Calculations on the etch step *Ru + *OH + HF(g) → *Ru-F + H2O(g) (HF turning OH into H2O; once the site has reacted with 1 HF) on Ru(0001), with a quarter layer of O in hcp hollows (2×2) (1.01 nm² supercell) with r2SCAN+rVV10 yield a length of the newly formed Ru-F bond in the product of 1.93 Å.